DFT results

BeSeTeZn in P3m1, #156 by PBEsol → computed widest DOS gap near the Fermi level EF 1.214 eV, computed E_LUMO − E_HOMO 1.214 eV
Li2TaNbO6 in R3, neutral O interstitial, 40-atom cell, from the pure elements by PBEsol → formation energy 1.53 eV
ordered Ga0.2Al0.8P in I-4m2, #119, (100) surface, slab thickness = 3.9 Å by revPBE+D3(BJ) (remark: doubtful: it includes the strain energy of another functional's geometry) → E_surf 1.05 J m-2
cubic GaSb, (110) surface, slab thickness = 8.6 Å by r²SCAN → ionization energy 4.74 eV; vs experimental value: ionisation energy = 4.79 eV (single crystal, (110) face, 1x1 surface)
Ni5Ti in F-43m, #216, neutral nickel vacancy (V_Ni) (6-fold site), supercell size: 24 atoms by LDA (remark: doubtful) → density of states within about 0.4 eV of the Fermi energy 1.147 states/eV per atom
PdRuSi4 in R-3m, #166, neutral ruthenium vacancy (V_Ru), supercell size: 24 atoms by PBEsol → mean outward displacement of first-shell atoms from the defect site -0.163 Å, maximum atomic displacement in the host lattice 0.491 Å
rock-salt SbSc in Fm-3m, #225, (001) surface, slab thickness = 5.9 Å by PET-OMAD-S (machine-learned potential) → E_surf 0.62 J m-2
Bi2Sb2SeTe5, neutral Bi vacancy in a sheet, 20-atom cell by PBEsol (remark: doubtful) → work function φ 5.25 eV
AlInN6Sc4 in Pmmn, #59, (010) surface, slab thickness = 9.4 Å by PBE → E_vac − E_CBM 2.31 eV
orthorhombic BaF2 in Pnma, #62, (001) surface, slab thickness = 12.0 Å by PBE → mean nearest-neighbour distance 2.599 Å, z_max − z_min of the slab's atomic positions 10.41 Å, minimum interatomic distance 2.556 Å
ordered Mg0.5Cd0.5Se in P3m1, #156, (11-20) surface, slab thickness = 4.3 Å by HSE06@PBE → computed bandgap energy 3.42 eV
ordered Hf0.25Zr0.75Se0.5S1.5 in C2, #5 by PET-OMAD-S (machine-learned potential) → mean atomic volume 23.2 Å3/atom
3R-MoSSe in R3m, #160 by MACE-MPA-0+D3(BJ) (machine-learned potential) → mean atomic volume 18.6 Å3/atom
Ba3BiSbSr in Imm2, #44 by LAK (remark: doubtful: it includes the strain energy of another functional's geometry) → ΔE_mix vs. I4mm Ba4BiSb and I4mm Sr4BiSb -12.98 meV/atom
GeSiW in I4mm, #107 by rev-vdW-DF2 → density of states within about 0.2 eV of the Fermi energy 0.169 states/eV per atom, mean magnitude of the group velocity on the Fermi surface 4.880 10⁵ m/s
BiSb5Te9 in Cm, #8, two-dimensional structure, 1-layer by PET-OMat-S+D3(BJ) (machine-learned potential) → ΔHf -0.07 eV/atom
As2In3Sb in P1, #1, silicon-on-indium substitution (Si_In) (site 6 of 6), 1-in-12 replacement by PET-MAD-S 1.6 (machine-learned potential) → energy of substitution 0.98 eV
CsCl-type HfRu by PBE → density of states within about 0.2 eV of the Fermi energy 0.231 states/eV per atom, mean magnitude of the group velocity on the Fermi surface 6.962 10⁵ m/s
ordered CdIn0.5Ga1.5O4 in R-3m, #166, nitrogen-on-oxygen substitution (N_O) (next to 1 Cd and 3 Ga), 1-in-16 replacement by PBEsol → cell parameter a 6.125 Å, cell length c 15.64 Å, mean dopant-site bond length (CN = 4) 2.080 Å, relative change in volume per atom 0.307 %
GeSSe in P2/m, #10, two-dimensional structure, 2 layers thick by LDA → density of states within about 0.2 eV of the Fermi energy 0.147 states/eV per atom
ordered Al0.25Ga0.75As in Cm, #8, (010) surface, slab thickness = 7.9 Å by LDA → mean nearest-neighbour distance 2.411 Å, z_max − z_min of the slab's atomic positions 6.428 Å, minimum interatomic distance 2.390 Å
ordered Hf0.5Zr0.5GeS4 in P422, #89 by PBEsol → cell parameter a 6.327 Å, cell length c 5.594 Å
Sb2SnTe4 in R-3m, #166, two-dimensional structure, 1-layer by rVV10 → cleaving energy 0.44 J m-2
AlBr3 in C2/m, #12, two-dimensional structure, 1-layer by PBE+D4 → ionization energy 7.01 eV
CeFeSi in P4/nmm, #129, (100) surface, slab thickness = 10.0 Å by PBEsol → mean nearest-neighbour distance 2.415 Å, z_max − z_min of the slab's atomic positions 8.298 Å, minimum interatomic distance 2.295 Å
BrClF2Pb2 in P4mm, #99, neutral oxygen in an interstitial position (O_i), pure-element reservoirs, 24-atom supercell by SevenNet-l3i5 (machine-learned potential) → formation energy 1.03 eV
Fe6PtNi in Fm-3m, neutral Fe-on-Ni antisite, 32-atom cell, from the pure elements by r²SCAN (remark: doubtful: it includes the strain energy of another functional's geometry) → formation energy 0.29 eV
AuCdSn2, (10-10) film, about 12 Å thick (on the ordered crystal's own axes) by LDA → density of states within about 0.2 eV of the Fermi energy 0.391 states/eV per atom
ordered SnS1.25Se0.75 in P3m1, #156, two-dimensional structure, 2 layers thick by PBE+D3(BJ) → mean nearest-neighbour distance 2.622 Å, vertical distance between the top and bottom atoms 9.004 Å, average layer-to-layer distance 5.911 Å
Ga5InN6 in P3m1, #156, neutral gallium vacancy (V_Ga) (site 2 of 5), supercell size: 36 atoms by PBE → mean outward displacement of first-shell atoms from the defect site 0.240 Å, maximum atomic displacement in the host lattice 0.332 Å
ordered Hf0.5Zr0.5S2 in C2/m, #12, two-dimensional structure, 2 layers thick by LDA (remark: doubtful) → electron band mass 0.44 mₑ
Ge2Hf3 in P4/mbm, #127, (100) surface, slab thickness = 14.2 Å by r²SCAN → density of states within about 0.2 eV of the Fermi energy 0.677 states/eV per atom